Simulation summary

SiO2 on Si(001) (model 2), Si atom (bonded to 2 O at 1.61 to 1.62 Å, 1 Cl at 2.04 Å and 1 Si at 2.36 Å; bonded to the added Cl; 0.8 Å into the Si from the interface) at a regular Si-Si bond with added Cl (charge 0; spin moment 1 μB; 1.0 Å into the Si from the interface) in a stack by PBEsol ΔSCF on HSE06 geometries (remark: atoms' shifts narrowly missed their lab check; one small model of the interface; the named bond stays whole, and another breaks; the frozen core made Si's shifts 12% too large in test molecules) => initial-state term of ΔE_B(Si 2p) relative to the same atom in the defect-free model 0.29 eV, final-state (screening) contribution to the Si 2p binding energy shift relative to the same atom in the defect-free structure 0.36 eV